First-principles data

According to r2SCAN, La2OSeF2 (space group R-3m) has a heat of formation of -3.76 eV atom⁻¹.
At the r2SCAN level, the XPS Si 2p signal of beta-moly disilicide (space group P6₂22, no. 180) (reference: silicon, in space group 227) shows a BE relative to the VBM of 100.11 eV, a core-level binding energy shift of 1.32 eV, a ΔBE (initial-state contribution) of 1.47 eV and a screening contribution to ΔEB of -0.16 eV.
At the r2SCAN level, Ca4SmO(BO3)3 (space group Cm) (remark: 4f levels left out) shows a theoretical energy gap of the non-polar reference of 3.37 eV.
According to r2SCAN, Rh₅Ga₆ intermetallic (space group Immm, no. 71) has a (1/ρ)(dρ/dT) at 300 K of 0.36 % per K, a ρ(77 K) of 3.1 micro-ohm cm, a 300 K resistivity of a 8 nm line along the most conductive of the three axes of 21 micro-ohm cm, a current-weighted average electron MFP ⟨ℓ⟩ at 300 K of 11 nm, a τ_Drude (300 K) of 15 fs and a carrier thermal conductivity at 300 K according to the Wiedemann–Franz law of 40 W/m·K.
At the r2SCAN+rVV10 level, Sr₄SnTe₅ (strontium tin telluride) (space group I4, no. 79) (calculated at 300 K) shows a median mean free path of heat carriers of 20 nm, a thermal-conductivity-weighted median phonon group velocity of 1.6 km s⁻¹ and a median relaxation time τ of the heat carriers of 11 ps.
At the r2SCAN+rVV10 level, Bi₂SbSe₃ (space group P3̄m1, no. 164) shows a percent change in lattice parameter a per 1% change in volume of 0.11 and a per cent change in c-axis length for a unit-cell volume change of 1 per cent of 0.79.
At the r2SCAN with spin–orbit coupling level, Sn₄GeTe₅ (space group I4, no. 79) (remark: The undoped crystal's own electrons and holes change the coefficient by 10 μV/K or more up to 10¹⁹ per cm³ at 600 K and up to 10²⁰ at 900 K, and the second set's often at heavier doping and lower temperature too. Those values hang on the gap, and on giving electrons and holes the same relaxation time. r2SCAN usually makes a gap too narrow. HSE06 gives these bands a gap of 0.35 eV) shows a Sa (undoped, 300 K) of 81 μV K⁻¹, a Sa (undoped, 600 K) of 83 μV K⁻¹, a Sa (undoped, 900 K) of 61 μV K⁻¹, an intrinsic c-axis thermopower at 300 K of 25 μV K⁻¹, an intrinsic c-axis thermopower at 600 K of 45 μV K⁻¹ and an intrinsic c-axis thermopower at 900 K of 50 μV K⁻¹.
At the r2SCAN+rVV10 level, MgGaAlTe₂Se₂ (space group P1, no. 1) shows a per-axis rms displacement of Mg atoms from equilibrium at 0 K of 0.062 Å, a per-axis rms displacement of Ga atoms from equilibrium at 0 K of 0.045 Å, a per-axis rms displacement of Al atoms from equilibrium at 0 K of 0.054 Å, a per-axis rms displacement of Te atoms from equilibrium at 0 K of 0.042 Å and a per-axis rms displacement of Se atoms from equilibrium at 0 K of 0.046 Å.
At the r2SCAN with spin–orbit coupling level, SrPt₄P₆ (strontium platinum phosphide) (space group C2/c, no. 15) (remark: The undoped crystal's own electrons and holes change the coefficient by 10 μV/K or more up to 10¹⁸ per cm³ at 600 K and up to 10¹⁹ at 900 K, and the second set's often at heavier doping and lower temperature too. Those values, of which some even have their sign reversed, hang on the gap, and on giving electrons and holes the same relaxation time. r2SCAN usually makes a gap too narrow. HSE06 gives these bands a gap of 0.84 eV) shows a S (undoped, highest-σ direction, 300 K) of -549 μV K⁻¹, a S (undoped, highest-σ direction, 600 K) of -341 μV K⁻¹, a S (undoped, highest-σ direction, 900 K) of -258 μV K⁻¹, a Seebeck coefficient S of the undoped material at 300 K along the axis of second-highest conductivity of -82 μV K⁻¹, a Seebeck coefficient S of the undoped material at 600 K along the axis of second-highest conductivity of -4 μV K⁻¹ and a Seebeck coefficient S of the undoped material at 900 K along the axis of second-highest conductivity of -5 μV K⁻¹.
At the r2SCAN level, strontium aluminosilicate (space group P3̄c1, no. 165) shows a mean Sr on-site force constant of 89 N/m, a mean Al on-site force constant of 477 N/m, a mean Si on-site force constant of 776 N/m and a mean O on-site force constant of 345 N/m.
According to PBEsol+U, NiRhTeO₆ (space group P4₂nm, no. 102) has an elastic tensor component C11 of 251 GPa, an elastic tensor component C12 of 186 GPa, an elastic tensor component C13 of 143 GPa, an elastic tensor component C33 of 420 GPa, an elastic tensor component C44 of 86.9 GPa and an elastic tensor component C66 of 190 GPa.
According to r2SCAN, LiInS2 (space group Pna21) has a heat of formation of -1.14 eV atom⁻¹.